First-principles data

elementary step RhCl(PF3)2* → Rh(PF3)2* + Cl* on NH-covered Rh(111) with 5.7 preadsorbed NH per nm², 1.57 nm² cell / rev-vdW-DF2 / Rh-Cl bond length in the transition state (breaking bond): 2.98 Å / ν_imag of the transition state (magnitude, slab frozen): 85 cm^-1 / net Bader charge of the adsorbate at the transition state: -0.68 e / ZPE correction to E_a,fwd: -0.01 eV